## O vacancy with Mg in place of Hf beside it near the interface of monoclinic HfO2(001) on amorphous SiO2, 0.2 Å inside the m-HfO2 layer, measured from interface 1
r²SCAN results
remark: one site in one model; the defect moves or rebonds away from this site; a nearby site is lower; a lower state of another sort isn't counted; not checked against measurements
passivation reaction energy (negative if exothermic) exchanging atoms with hcp Mg and hcp Hf (Fermi level at mid-gap of monoclinic HfO2): 4.51 eV